Calculated properties

* hafnium oxide (Pca2_1), Y_Hf–Si_Hf complex, charge 0, spin 1/2, about C1 symmetry, nucleus: Hf with 7 O at 1.99 to 2.24 Å, 1.99 Å from the atom with the most spin: r²SCAN on HSE06 geometries (remark: a lower, rearranged state exists; the electron may be partly the host's own; the isotropic part lacks core polarization) A_iso(¹⁷⁷Hf) -22.5 MHz, axial part (A∥ − A_iso)/2 of the ¹⁷⁷Hf hyperfine tensor -0.64 MHz